First-principles data

We ran PBE on Pt/Ru(0001) at −1.5% strain, 50 °C, 100 Pa (remark: counted from water less hydrogen) and found that its energy of O* is 1.93 eV.
We ran RPBE on Os₃Re/Re/Ru(0001) at 400 °C and 100 Pa (remark: counted from water less hydrogen) and found that its energy of O* is -0.35 eV.